* As1 Au1 O4 [No. 15]: DFT (r2SCAN) shear elastic modulus 15.7 GPa, Young's modulus E 39.7 GPa, Poisson's ratio 0.27, volumetric mass density 6.06 g cm⁻³, bulk modulus B 20.8 GPa, universal anisotropy index A^U 8.1
* Rh2 Sc3 Sn1 [No. 123]: DFT (r2SCAN) shear elastic modulus 45.4 GPa, Young's modulus E 119 GPa, Poisson's ratio 0.32, volumetric mass density 6.81 g cm⁻³, bulk modulus B 107 GPa, universal anisotropy index A^U 0.66
* Ag4 Ga1 La5 [No. 123]: DFT (r2SCAN) shear elastic modulus 17.4 GPa, Young's modulus E 47.1 GPa, Poisson's ratio 0.36, volumetric mass density 7.20 g cm⁻³, bulk modulus B 54.3 GPa, universal anisotropy index A^U 0.96
* B2 Ba1 Rh2 [No. 139]: DFT (r2SCAN) shear elastic modulus 54.4 GPa, Young's modulus E 138 GPa, Poisson's ratio 0.27, volumetric mass density 6.93 g cm⁻³, bulk modulus B 90.9 GPa, universal anisotropy index A^U 2.5